Calculated properties

HgS (P63/mmc) by r²SCAN (remark: doubtful: it includes the strain energy of another functional's geometry) -> energy difference ΔE with respect to the P3221 phase 234.0 meV atom⁻¹